Computed values

| crystal | symmetry | case | method | remark | ²⁷Al isotropic hyperfine coupling constant [MHz] | ²⁷Al anisotropic hyperfine constant b (A∥ = a + 2b) [MHz] |
|---|---|---|---|---|---|---|
| α-alumina | R3̄c | As on the O site, charge 0, spin 1/2, about C2 symmetry, nucleus: Al with 5 O at 1.78 to 2.18 Å, 2.28 Å from the atom with the most spin, mean of 2 alike | PBEsol on HSE06 geometries | the isotropic part lacks core polarization | 70.7 | 6.23 |